According to PBEsol+D3, C$_{22}$H$_{32}$Se$_{4}$ (space group P$\bar{1}$) (on the lattice of C22H32S4) has a hole effective mass m$_{h}$* harmonically averaged over directions of 1.374 m_0.